First-principles data

r2SCAN run on Mg6PtGa2 (P-62m) finished: density of states within about 0.2 eV of the Fermi level = 0.316 states/eV per atom